Within r²SCAN, tetragonal Rb₂BaOsO₄ [#82] is found to have a magnetic moment of 0.25 μB per atom.

trigonal iron thiogallate was studied in r2SCAN+rVV10, where its magnetic moment equals 0.00 μB per atom.

Within r²SCAN, orthorhombic Mn₂Ni₃Ir₃ [#47] is found to have a magnetic moment of 0.97 μB per atom.

Within r2SCAN+U, monoclinic Ca₃Fe₂W₂O₁₂ [#6] is found to have a magnetic moment of 0.00 μB per atom.

orthorhombic Ca₂PuIr₂ [#71] was studied in r²SCAN, where its magnetic moment equals 0.00 μB per atom.

Within r2SCAN+rVV10, monoclinic RbAgPuTe₂S [#11] is found to have a magnetic moment of 0.00 μB per atom.

monoclinic Tl₃Cr₂VSe₆ [#12] was studied in r²SCAN, where its magnetic moment equals 0.68 μB per atom.

monoclinic Sr₂CoWO₆ (strontium cobalt tungstate) [#12] was studied in r2SCAN+U, where its magnetic moment equals 0.00 μB per atom.

Within r²SCAN, triclinic Na₂GeOsO₆ [#1] is found to have a magnetic moment of 0.00 μB per atom.

Within r²SCAN, Cr5B6 [Cmmm] is found to have a magnetic moment of 0.00 μB per atom.

monoclinic Mg₃CrBr₈ [#12] was studied in r2SCAN+U+rVV10, where its magnetic moment equals 0.00 μB per atom.

hexagonal La₇Cu₃ [#186] was studied in r²SCAN, where its magnetic moment equals 0.00 μB per atom.